First-principles data

## Mg2YNbO6 (R3)
r2SCAN meta-GGA results
remark: without LO-TO splitting
highest optical phonon frequency at Γ: 740 cm^-1